Calculated properties

- Al(CH3)2Cl adsorbed on Al/Cu-terminated θ-CuAl2 (101) slab: rev-vdW-DF2 shortest bond from adsorbate Al to surface Cu 2.49 Å, shortest bond from adsorbate Al to surface Al 3.09 Å, shortest bond from adsorbate Cl to surface Al 2.26 Å, Al-C bond length within the adsorbate 1.97 Å, Al-Cl bond length within the adsorbate 2.52 Å